First-principles data

Q: What does ωB97M-V with measured sublimation enthalpies give for the reaction MoF6(g) + 3/2 SiHCl3(g) + 3/2 H2(g) → Mo(s) + 3/2 SiF4(g) + 9/2 HCl(g) (remark: this method missed its lab check)?
A: The reaction enthalpy at 298 K is -5.01 eV.

Q: What does ωB97M-V with measured sublimation enthalpies give for the reaction Ni(dmap)2(g) + 2 AlH(CH3)2(g) → Ni(s) + 2 Al(dmap)(CH3)2(g) + H2(g) (dmap: 1-dimethylamino-2-propoxide) (remark: this method missed its lab check)?
A: The reaction enthalpy at 298 K is -5.34 eV.

Task: estimate the ωB97M-V with measured sublimation enthalpies result for the reaction Rh(acac)(cod)(g) + 21/2 O3(g) → Rh(s) + 11 CO2(g) + 2 CO(g) + 19/2 H2O(g) (acac: acetylacetonate, cod: 1,5-cyclooctadiene) (remark: this method missed its lab check).
Answer: reaction enthalpy at 298 K -86.68 eV

Task: estimate the ωB97M(2) with measured sublimation enthalpies and rev-vdW-DF2's formation energy of the solid result for the reaction Ni(iPr-dad)2(g) + 1/2 [Al(N(CH3)2)3]2(g) → NiAl(s) + 2 iPr-dad(g) + 3/2 HN(CH3)2(g) + 3/2 CH3NCH2(g) (iPr-dad: 1,4-diisopropyl-1,4-diazabutadiene) (remark: the same calculation in ωB97M-V missed its lab check).
Answer: reaction enthalpy at 298 K 2.87 eV

Task: estimate the ωB97M-V with measured sublimation enthalpies result for the reaction Cu(hfac)(vtms)(g) + 4 O2(g) + 5/3 NH3(g) → Cu(s) + vtms(g) + 5 CO2(g) + 5/6 N2(g) + 6 HF(g) (hfac: hexafluoroacetylacetonate, vtms: vinyltrimethylsilane, SiC5H12) (remark: this method missed its lab check).
Answer: reaction enthalpy at 298 K -18.98 eV

Task: estimate the CCSD(T) with measured sublimation enthalpies and rev-vdW-DF2's formation energy of the solid result for the reaction TiI4(g) + 3/2 Si2H6(g) → TiSi2(s) + SiI4(g) + 9/2 H2(g).
Answer: reaction enthalpy at 298 K -1.03 eV

Q: What does ωB97M-V with measured sublimation enthalpies give for the reaction Co(acac)2(g) + 1/2 chd(g) → Co(s) + 9/2 C2H4(g) + 4 CO(g) (acac: acetylacetonate, chd: 1,3-cyclohexadiene) (remark: this method missed its lab check)?
A: The reaction enthalpy at 298 K is 5.29 eV.

Q: What does ωB97M-V with measured sublimation enthalpies give for the reaction Ir(hfac)(CO)2(g) + 9/2 CH3CH2OH(g) → Ir(s) + 9/2 CH3CHO(g) + 3/2 C2H2(g) + 4 CO(g) + 1/2 H2(g) + 6 HF(g) (hfac: hexafluoroacetylacetonate) (remark: this method missed its lab check)?
A: The reaction enthalpy at 298 K is 5.27 eV.

Q: What does ωB97M(2) with measured sublimation enthalpies give for the reaction 2 WOCl4(g) + 3 SiH4(g) → W(s) + WO2Cl2(g) + 3 SiCl2(g) + 6 H2(g) (remark: the same calculation in ωB97M-V missed its lab check)?
A: The reaction enthalpy at 298 K is 1.10 eV.

Task: estimate the ωB97M(2) with measured sublimation enthalpies and rev-vdW-DF2's formation energy of the solid result for the reaction Mo((CH3)3CN)2(N(CH3)2)2(g) + 4 SiH3Cl(g) → MoSi2(s) + (CH3)3CNH2(g) + CH3C(CH2)CH3(g) + 2 CH3NCH2(g) + 2 SiCl2(g) + 13/2 H2(g) + 1/2 N2(g) (remark: the same calculation in ωB97M-V missed its lab check).
Answer: reaction enthalpy at 298 K 2.55 eV

Q: What does CCSD(T) with measured sublimation enthalpies and rev-vdW-DF2's formation energy of the solid give for the reaction WCl5(g) + 13/2 SiHCl3(g) → WSi2(s) + 9/2 SiCl4(g) + 13/2 HCl(g)?
A: The reaction enthalpy at 298 K is -0.23 eV.

Task: estimate the ωB97M(2) with measured sublimation enthalpies and rev-vdW-DF2's formation energy of the solid result for the reaction CoH(PF3)4(g) + 2 SiHCl3(g) + 3/2 H2(g) → CoSi2(s) + 4 PF3(g) + 6 HCl(g) (remark: the same calculation in ωB97M-V missed its lab check).
Answer: reaction enthalpy at 298 K 7.06 eV